According to DFT (r2SCAN), a Ga vacancy with added H near the interface of SiO₂ on the polar faces of GaN (Ga-face GaN(0001)/SiO₂, interface no. 1, 3.3 Å on the GaN side) (remark: one site in one model; a metastable level in HSE06; the defect moves or rebonds away from this site; the same calculation in HSE06 missed its lab check) has a transition level above valence band of GaN (+3/+2) of 0.23 eV.
According to DFT (r2SCAN), interstitial H near the interface of HfO2 on GaN(0001) (1.1 Å into the amorphous HfO2 from interface 1, the Ga face, (0001), of GaN against HfO2, bonded to 1 O at charge +1, bonded to 1 Ga + 1 Hf at charge -1) (remark: one site in one model; one charge is only metastable; the H stays a proton, with its electrons on the stack's own atoms; the same calculation in HSE06 missed its lab check) has a transition level above valence band of GaN (+1/0) of 4.65 eV.
At the HISS level, an N dangling bond (two Si back-bonds) carrying added F in the interface region of Si₃N₄ on polar GaN (2.5 Å into amorphous Si₃N₄ from interface 2 (N face, (000-1), of GaN)) (remark: one site in one model; a lower structure may be missing; the passivant doesn't stay bonded at the defect; the defect moves or rebonds away from this site; the same calculation in HSE06 missed its lab check) shows a transition level above valence band of GaN (+1/0) of 2.68 eV.
At the hybrid DFT (HSE06) level, an O vacancy with added H near the interface of Al2O3 on GaN(0001) (1.1 Å into the amorphous Al2O3 from interface 2, the N face, (000-1), of GaN against Al2O3) (remark: one site in one model; one charge is only metastable; the passivant doesn't stay bonded at the defect; the defect moves or rebonds away from this site; includes a wider rearrangement of the stack; its depth differs with its charge; this method missed its lab check) shows a transition level above valence band of GaN (+3/+2) of 3.67 eV.
At the TASK level, interstitial H in the near-interface region of the Al₂SiO₅/GaN(0001) system (N-face (000-1) GaN against Al₂SiO₅, interface 2, 5.1 Å into the GaN, neighbours 1 N (charge +1) or 3 Ga (charge -1)) (remark: one site in one model; one charge is only metastable; the same calculation in HSE06 missed its lab check) shows a transition level above valence band of GaN (+1/0) of 4.02 eV.